MnNF in Pmn21, at 4 GPa / DFT-LDA / magnetic moment per atom 0.00 μ_B/atom
Ir2Co5 in #166 / DFT (PBEsol) / a-axis lattice constant 2.587 Å / lattice parameter c 42.67 Å / mass density 13.68 g cm⁻³ / mean nearest-neighbour distance 2.472 Å / shortest Co–neighbor distance in the first coordination shell 2.414 Å / distance from Co to its farthest first-shell neighbor 2.596 Å
MgCd4S3Se2 in #160 / MACE-MPA-0 (machine-learned potential) / formation enthalpy -0.78 eV per atom
MgZnPI in Pmm2 / r2SCAN meta-GGA (remark: doubtful) / hole conductivity effective mass (directional harmonic mean) 0.679 mₑ
Pb5Se4Te in P3m1 / GW (G0W0@r²SCAN) / calculated lowest direct band-gap energy E_dir 1.176 eV
TiB12 in #225 / LAK / volume 7.6 Å³/atom
Sn7C2Si5 in R3m / DFT (PBEsol) / DOS within ~0.4 eV of EF 0.210 states/eV per atom
La5Ag4Cd in #123 / r2SCAN meta-GGA / a-axis lattice constant 3.825 Å / lattice parameter c 19.32 Å / mass density 7.278 g cm⁻³ / mean nearest-neighbour distance 3.311 Å / shortest Ag–neighbor distance in the first coordination shell 3.299 Å / distance from Ag to its farthest first-shell neighbor 3.321 Å